Task: estimate the SevenNet-l3i5 (machine-learned potential) result for Hf3C2N [I4/mmm].
Answer: volume 12.3 Å³/atom